DFT results

monoclinic Lu2Zr2O7 (space group C2/m) was studied in PBE0 (remark: without LO-TO splitting), where its top optical phonon equals 859 cm⁻¹.
cubic Mg3HgTe4 (space group P-43m) was studied in r2SCAN0 (remark: without LO-TO splitting), where its top optical phonon equals 272 cm⁻¹.